Simulation summary

We ran r²SCAN+rVV10 on NaCu2ScSi2Se6 in C2 and found that its net magnetic moment is 0.00 μB per atom.
We ran r2SCAN on KSc3In2Se6 in Cmcm and found that its net magnetic moment is 0.00 μB per atom.
We ran r²SCAN+rVV10 on AgZnAlTe3 in #8 and found that its net magnetic moment is 0.00 μB per atom.
When Sc17RuTaMo2O36 in P1 is calculated with r2SCAN (remark: the magnetic order is undecided), the net magnetic moment is 0.04 μB per atom.
We ran r²SCAN+rVV10 on BiSnNb2S4 in P-3m1 and found that its net magnetic moment is 0.00 μB per atom.
When BaLa2Si28N40 in #1 is calculated with r2SCAN, the net magnetic moment is 0.00 μB per atom.
When Fe7Co2 in #164 is calculated with r2SCAN, the net magnetic moment is 2.45 μB per atom.
When Ca3Pd2 in #148 is calculated with r2SCAN, the net magnetic moment is 0.00 μB per atom.
When Tl2Nb2O7 in Fd-3m is calculated with r²SCAN+rVV10, the net magnetic moment is 0.00 μB per atom.
When TiSn7O16 in Immm is calculated with r2SCAN, the net magnetic moment is 0.00 μB per atom.
When Tl6Ti2O7 in #148 is calculated with r²SCAN+rVV10, the net magnetic moment is 0.00 μB per atom.
We ran HSEsol on Ag12Mg5PdSi6Se24 in #5 and found that its net magnetic moment is 0.00 μB per atom.
When Al5SnAs3Te in Cm is calculated with r2SCAN, the net magnetic moment is 0.00 μB per atom.
When LaPd4AuSi in #123 is calculated with r2SCAN, the net magnetic moment is 0.00 μB per atom.
We ran r²SCAN+rVV10 on Na2CaCu2Si2Se6 in #5 and found that its net magnetic moment is 0.00 μB per atom.
We ran r²SCAN+rVV10 on Ag2NiSiSe4 in #1 and found that its net magnetic moment is 0.00 μB per atom.
We ran r2SCAN on Pd4AsSe7 in #4 and found that its net magnetic moment is 0.00 μB per atom.
When CdAl4As4Te in #82 is calculated with r²SCAN+rVV10, the net magnetic moment is 0.00 μB per atom.
When Sr2ThSi4O12 in P4/nbm is calculated with r2SCAN, the net magnetic moment is 0.00 μB per atom.
When Li4Ca3AlPN6 in #8 is calculated with r2SCAN, the net magnetic moment is 0.00 μB per atom.
When Mn2AuTe6 in Pnnm is calculated with r2SCAN (remark: the magnetic order is undecided), the net magnetic moment is 1.00 μB per atom.
We ran HSE06 on Sb2O5 in #34 and found that its net magnetic moment is 0.00 μB per atom.
We ran r²SCAN+rVV10 on Sr3Mg5Se8 in #166 and found that its net magnetic moment is 0.00 μB per atom.
We ran r²SCAN+rVV10 on PbY7Bi8Te24 in #160 and found that its net magnetic moment is 0.00 μB per atom.